DFT results

According to r²SCAN+rVV10, CsGeSbS4 [P21] has a shear modulus of elasticity of 8 GPa and a tensile modulus of 21 GPa.
At the r2SCAN meta-GGA level, Sc3GeS2 [Immm] shows a shear modulus of elasticity of 66 GPa and a tensile modulus of 160 GPa.
According to GGA-PBEsol, cubic CdO2 has a shear modulus of elasticity of 38 GPa and a tensile modulus of 104 GPa.
According to r2SCAN meta-GGA, BaZn(BO3)F [P-6] has a shear modulus of elasticity of 32 GPa and a tensile modulus of 86 GPa.
According to r²SCAN+rVV10, As4 Cd1 Zn1 [P4_1, tetragonal] has a shear modulus of elasticity of 28 GPa and a tensile modulus of 71 GPa.
At the r2SCAN meta-GGA level, K4NaLiP18 [P1] shows a shear modulus of elasticity of 7 GPa and a tensile modulus of 18 GPa.
According to r2SCAN meta-GGA, Al1 Be4 Co1 [F-43m, cubic] has a shear modulus of elasticity of 176 GPa and a tensile modulus of 386 GPa.
According to r2SCAN meta-GGA, N1 O1 P1 [I2_12_12_1, orthorhombic] has a shear modulus of elasticity of 60 GPa and a tensile modulus of 133 GPa.
At the r²SCAN+rVV10 level, MgZnSb4 [F222] shows a shear modulus of elasticity of 18 GPa and a tensile modulus of 46 GPa.
In the lab, VB2 (P6/mmm) shows a Young's modulus of 510 GPa. According to r2SCAN meta-GGA, AlB2-type VB2 [P6/mmm] has a shear modulus of elasticity of 256 GPa and a tensile modulus of 597 GPa.
At the r²SCAN+rVV10 level, As4 Cs4 Li2 Ni1 W1 [I222, orthorhombic] shows a shear modulus of elasticity of 17 GPa and a tensile modulus of 42 GPa.
At the r2SCAN meta-GGA level, Al13 Cu2 W5 [I4/m, tetragonal] shows a shear modulus of elasticity of 106 GPa and a tensile modulus of 263 GPa.
According to r²SCAN+rVV10, Ca1 Li2 Si1 Te4 [I-42m, tetragonal] has a shear modulus of elasticity of 13 GPa and a tensile modulus of 34 GPa.
At the r2SCAN meta-GGA level, Ta5NiGa3 [P63/mcm] shows a shear modulus of elasticity of 113 GPa and a tensile modulus of 285 GPa.
At the r²SCAN+rVV10 level, P2 S3 [P2/c, monoclinic] shows a shear modulus of elasticity of 11 GPa and a tensile modulus of 27 GPa.
According to r²SCAN+U+rVV10, Mg2TiCl6 [P-31m] has a shear modulus of elasticity of 13 GPa and a tensile modulus of 34 GPa.